Q: What does r2SCAN give for Au₉Mg₃Ca₂ [C222]?
A: The reflectivity for light of wavelength 450 nm is 63 %, the reflectivity for light of wavelength 550 nm is 71 %, the reflectivity for light of wavelength 633 nm is 66 % and the reflectivity for light of wavelength 650 nm is 66 %.

Q: What does r2SCAN give for Nb₃BaO₇N [Cm]?
A: The energy spacing of the two uppermost valence bands is 0.39 eV.

Q: What does r2SCAN give for Zn₂MgY₃ [P4/mmm]?
A: The heat of formation is -0.29 eV per atom.

Task: estimate the r2SCAN result for LaY2Ir7Cu2 [R-3m].
Answer: ħω_p 2.53 eV, root-mean-square Fermi velocity 2.67 ×10⁵ m/s, ρ0 × λ 22.1 ×10⁻¹⁶ Ω m², ωp,min 1.84 eV, maximum Drude plasma frequency 2.81 eV and resistivity × MFP along the best axis 18.1 ×10⁻¹⁶ Ω m²

Q: What does r2SCAN give for Zn₃AuY₂ [Fmmm]?
A: The N(EF) is 0.59 per eV per atom.

Q: What does r2SCAN give for Co₅WTi₄ [P4/mmm]?
A: The mean interband ε″ (800–2500 nm) is 24.

Q: What does r2SCAN+rVV10 give for Pu₂CeCs₃Se₆ [C2/m]?
A: The mean Cs Bader volume is 38.3 Å³, the mean Ce Bader volume is 21.7 Å³, the mean Pu Bader volume is 22.2 Å³ and the mean Se Bader volume is 38.1 Å³.

Q: What does r2SCAN give for Ga₉ZnZr₂ [P4/mmm]?
A: The N(EF) is 0.49 per eV per atom.